We ran rev-vdW-DF2//r2SCAN+rVV10 on the reaction 1/2 S2(g) → S(surface) on initially bare Cu(100), after adsorbing 3.9 S per nm² (1.01 nm² cell) (remark: r2SCAN+rVV10 missed its lab check) and found that its coverage-averaged reaction energy, 0 → this coverage is -2.53 eV and its incremental reaction energy, averaged from 1.0 per nm² up to this coverage is -2.56 eV.
When the reaction 1/2 Br2(g) → Br(surface) on initially bare Ag(111), after adsorbing 1.2 Br per nm² (0.86 nm² cell) is calculated with RPBE//r2SCAN+rVV10 (remark: r2SCAN+rVV10 missed its lab check), the coverage-averaged reaction energy, 0 → this coverage is -1.08 eV.
When the reaction HF(g) → HF(surface, split or whole) on Si(110) bearing one H per top Si atom, following adsorption of 2.4 HF per nm² (1.25 nm^2 surface supercell) is calculated with HSE06//r2SCAN+rVV10 (remark: r2SCAN+rVV10 missed its lab check on metals; a rebuilt layer, which a real surface needn't reach), the incremental reaction energy, averaged from 1.6 per nm² up to this coverage is -0.74 eV.
When the reaction HCl(g) → HCl(surface, split or whole) on restructured low-cristobalite SiO2(101) carrying NH2, after uptake of 0.6 HCl nm⁻² (1.63 nm^2 surface supercell) is calculated with r2SCAN+rVV10 (remark: not checked against measurements; the surface is metastable, as it has a lower form), the coverage-averaged reaction energy, 0 → this coverage is -0.70 eV.
When the reaction O(surface) + 2 HCl(g) → 2 Cl(surface) + H2O(g) on initially bare amorphous Al2O3, after replacing 7.2 O per nm² by 2 Cl each (1.11 nm² cell) is calculated with rev-vdW-DF2//r2SCAN+rVV10 (remark: not checked against measurements; a rebuilt layer, which a real surface needn't reach; one patch of a glass that a learned potential made), the incremental reaction energy, averaged from 5.4 per nm² up to this coverage is 0.09 eV.
We ran HSE06//r2SCAN+rVV10 on the reaction OH(surface) + 1/2 Br2(g) → Br(surface) + 1/2 O2(g) + 1/2 H2(g) on hydroxylated monoclinic ZrO2(001), with 7.5 bridging OH per nm², after replacing 0.9 OH per nm² by Br (1.07 nm² cell) (remark: not checked against measurements) and found that its coverage-averaged reaction energy, 0 → this coverage is 2.11 eV.
We ran r2SCAN+rVV10 on the reaction 1/2 H2(g) → H(surface) on 2D MoS2 (one monolayer thick) after uptake of 5.7 H atoms per nm² (1.40 nm^2 surface supercell) (remark: not checked against measurements; a rebuilt layer, which a real surface needn't reach; its electronic state is in doubt) and found that its coverage-averaged reaction energy, 0 → this coverage is 1.06 eV and its incremental reaction energy, averaged from 2.9 per nm² up to this coverage is 1.03 eV.
We ran HSE06//r2SCAN+rVV10 on the reaction OH(surface) + 1/2 Cl2(g) → Cl(surface) + 1/2 O2(g) + 1/2 H2(g) on tetragonal SrTiO3(001) in a reconstructed, hydroxylated SrO-terminated form with OH shared between two Sr and lattice OH, after Cl substitution of 5.0 OH nm⁻² (1.21 nm^2 surface supercell) (remark: not checked against measurements; a rebuilt layer, which a real surface needn't reach) and found that its coverage-averaged reaction energy, 0 → this coverage is 0.82 eV.